DFT results

When a Si atom (in C3H9Si; bonded to 3 C, and to O of the surface) of reacted SiMe3F (split into C3H9Si (on O) and F (on Hf)) on pristine (-111) facet of m-HfO2 (coverage 0.76 per nm²) is calculated with HSE06 ΔSCF on r²SCAN+rVV10 geometries (remark: not checked against measurements; other products may be lower), the core-level Si 2p3/2 binding-energy shift (relative to Si bonded to F and 3 C in gaseous SiMe3F) is -0.96 eV.

We ran HSE06 ΔSCF on r²SCAN+rVV10 geometries on a Si atom (in F2Si; bonded to 2 F, and to 2 O of the surface) of the adsorbed product of the step O-H* + O-SiF3* → (O)2SiF2* + HF (earlier: SiF4 binds at O-H and loses F as HF) on amorphous SiO2 with 4.1 OH per nm² (coverage 0.69 per nm²) (remark: not checked against measurements; one small patch, and a learned potential made the glass; the surface is metastable, as it has a lower form; the product may have lower forms) and found that its Si 2p3/2 CLS relative to Si coordinated to 4 F in an isolated SiF4 molecule is -1.82 eV.

When a Si atom (bonded to 3 C and Cl) of intact adsorbed SiMe3Cl on clean (111)-oriented Cu2O surface (coverage 0.81 per nm²) is calculated with PBEsol ΔSCF on r²SCAN+rVV10 geometries (remark: not checked against measurements; another termination may be more stable; the surface is metastable, as it has a lower form; includes a rearrangement of the slab; at best metastable, as a reacted form is lower; less sure, as electrons probably drifted into a level that the hole pulls down), the Si 2p3/2 BE shift referenced to Si attached to 3 C and one Cl in chlorotrimethylsilane vapor is -0.08 eV.

We ran PBEsol ΔSCF on r²SCAN+rVV10 geometries on a Si atom (in SiH3; bonded to 3 H, and to N of the surface) of reacted SiH3Cl (split into SiH3 (on N and Ti) and Cl (on Ti)) on clean (100)-oriented TiN surface (coverage 0.86 per nm²) (remark: not checked against measurements; other products may be lower) and found that its vacuum-referenced Si 2p3/2 BE shift (adsorbate-free substrate's work function added) from the gas-phase SiH3Cl value for Si with bonds to 3 H and Cl is -3.59 eV.

When a Si atom (in C8H20N2Si; bonded to 2 N, and to 2 Ir of the surface) of reacted SiH2(NHtBu)2 (split into C8H20N2Si (on Ir) and 2 × H (on Ir)) on pristine iridium (111) substrate (coverage 0.63 per nm²) is calculated with PBEsol ΔSCF on r²SCAN+rVV10 geometries (remark: not checked against measurements; other products may be lower), the core-level Si 2p3/2 binding-energy shift (relative to Si bonded to 2 H and 2 N in gaseous SiH2(NHtBu)2, after adding the adsorbate-free surface's work function) is -0.58 eV.

We ran HSE06 ΔSCF on r²SCAN+rVV10 geometries on a Si atom (bonded to H and 3 C) of intact adsorbed SiHMe3 on clean anatase-TiO2(101) slab (coverage 0.86 per nm²) (remark: not checked against measurements) and found that its core-level Si 2p3/2 binding-energy shift (relative to Si bonded to H and 3 C in gaseous SiHMe3) is -0.06 eV.

We ran PBEsol ΔSCF on r²SCAN+rVV10 geometries on a Si atom (in Cl2Si; bonded to 2 Cl, and to 2 Pt of the surface) of reacted SiH2Cl2 (split into Cl2Si (on Pt) and 2 × H (on Pt)) on pristine platinum (111) substrate (coverage 0.94 per nm²) (remark: not checked against measurements; other products may be lower) and found that its vacuum-referenced Si 2p3/2 binding-energy shift (work function of the adsorbate-free surface added) vs. gas-phase SiH2Cl2 (Si bonded to 2 H and 2 Cl) is -2.10 eV.